First-principles data

MnSO4 in Cmcm / r²SCAN+U / B/G: 1.85 / longitudinal sound velocity: 5.84 km s⁻¹ / transverse sound velocity: 3.27 km s⁻¹ / average sound velocity: 3.64 km s⁻¹ / Debye temperature (ΘD): 472 K / κL,min: 1.3 W/m-K
MnMo2O8 in P-1, No. 2 / r²SCAN+U+rVV10 / B/G: 1.26 / longitudinal sound velocity: 4.48 km s⁻¹ / transverse sound velocity: 2.78 km s⁻¹ / average sound velocity: 3.07 km s⁻¹ / Debye temperature (ΘD): 393 K / κL,min: 1.0 W/m-K
VFeAs2 in Pmn21 / r²SCAN (remark: metallic, and in good metals electrons carry most of the heat) / B/G: 1.48 / longitudinal sound velocity: 5.75 km s⁻¹ / transverse sound velocity: 3.43 km s⁻¹ / average sound velocity: 3.79 km s⁻¹ / Debye temperature (ΘD): 459 K / κL,min: 1.2 W/m-K
ZrRh6Ge4 in P-6m2 / r²SCAN (remark: metallic, and in good metals electrons carry most of the heat) / B/G: 2.74 / longitudinal sound velocity: 5.59 km s⁻¹ / transverse sound velocity: 2.77 km s⁻¹ / average sound velocity: 3.11 km s⁻¹ / Debye temperature (ΘD): 375 K / κL,min: 1.0 W/m-K
natrolite (Na2Al2Si3O10·2H2O) / r²SCAN / B/G: 1.60 / longitudinal sound velocity: 6.60 km s⁻¹ / transverse sound velocity: 3.85 km s⁻¹ / average sound velocity: 4.27 km s⁻¹ / Debye temperature (ΘD): 553 K / κL,min: 1.5 W/m-K; vs experiment: longitudinal speed of sound = 6.11 km/s (natrolite, isotropic polycrystalline average), transverse speed of sound = 3.53 km/s (natrolite, isotropic polycrystalline average)
MnPtRhZn in F-43m, No. 216 / r²SCAN (remark: metallic, and in good metals electrons carry most of the heat) / B/G: 2.71 / longitudinal sound velocity: 4.76 km s⁻¹ / transverse sound velocity: 2.37 km s⁻¹ / average sound velocity: 2.66 km s⁻¹ / Debye temperature (ΘD): 328 K / κL,min: 0.91 W/m-K
pyrite-type NiAs2 in Pa-3 / r²SCAN (remark: metallic, and in good metals electrons carry most of the heat) / B/G: 1.68 / longitudinal sound velocity: 5.59 km s⁻¹ / transverse sound velocity: 3.22 km s⁻¹ / average sound velocity: 3.57 km s⁻¹ / Debye temperature (ΘD): 423 K / κL,min: 1.1 W/m-K
MoNb3Ti in Cm, No. 8 / r²SCAN (remark: metallic, and in good metals electrons carry most of the heat) / B/G: 4.00 / longitudinal sound velocity: 5.37 km s⁻¹ / transverse sound velocity: 2.33 km s⁻¹ / average sound velocity: 2.63 km s⁻¹ / Debye temperature (ΘD): 303 K / κL,min: 0.84 W/m-K
Hf5N6V in C2/m, No. 12 / r²SCAN (remark: metallic, and in good metals electrons carry most of the heat) / B/G: 1.59 / longitudinal sound velocity: 6.25 km s⁻¹ / transverse sound velocity: 3.66 km s⁻¹ / average sound velocity: 4.05 km s⁻¹ / Debye temperature (ΘD): 538 K / κL,min: 1.5 W/m-K
Al2Br7K in P21/c, No. 14 / r²SCAN+rVV10 / B/G: 2.24 / longitudinal sound velocity: 2.27 km s⁻¹ / transverse sound velocity: 1.20 km s⁻¹ / average sound velocity: 1.34 km s⁻¹ / Debye temperature (ΘD): 124 K / κL,min: 0.25 W/m-K
NiPd3Se8 in C2/m, No. 12 / r²SCAN+rVV10 (remark: metallic, and in good metals electrons carry most of the heat) / B/G: 2.28 / longitudinal sound velocity: 3.72 km s⁻¹ / transverse sound velocity: 1.96 km s⁻¹ / average sound velocity: 2.19 km s⁻¹ / Debye temperature (ΘD): 242 K / κL,min: 0.59 W/m-K
Al2O9Pb2Si2 in Pbcn, No. 60 / r²SCAN / B/G: 1.53 / longitudinal sound velocity: 5.64 km s⁻¹ / transverse sound velocity: 3.33 km s⁻¹ / average sound velocity: 3.69 km s⁻¹ / Debye temperature (ΘD): 480 K / κL,min: 1.3 W/m-K
O9RhSe3 in Cc, No. 9 / r²SCAN / B/G: 2.06 / longitudinal sound velocity: 4.47 km s⁻¹ / transverse sound velocity: 2.43 km s⁻¹ / average sound velocity: 2.71 km s⁻¹ / Debye temperature (ΘD): 334 K / κL,min: 0.89 W/m-K
CH8N3O3P in P21, No. 4 / r²SCAN+rVV10 / B/G: 2.42 / longitudinal sound velocity: 4.16 km s⁻¹ / transverse sound velocity: 2.14 km s⁻¹ / average sound velocity: 2.40 km s⁻¹ / Debye temperature (ΘD): 345 K / κL,min: 1.1 W/m-K
AuCaPt in Imma, No. 74 / r²SCAN (remark: metallic, and in good metals electrons carry most of the heat) / B/G: 2.51 / longitudinal sound velocity: 3.91 km s⁻¹ / transverse sound velocity: 1.99 km s⁻¹ / average sound velocity: 2.23 km s⁻¹ / Debye temperature (ΘD): 246 K / κL,min: 0.60 W/m-K
BMg2O5Sc in Pbam, No. 55 / r²SCAN / B/G: 1.72 / longitudinal sound velocity: 9.07 km s⁻¹ / transverse sound velocity: 5.19 km s⁻¹ / average sound velocity: 5.76 km s⁻¹ / Debye temperature (ΘD): 796 K / κL,min: 2.3 W/m-K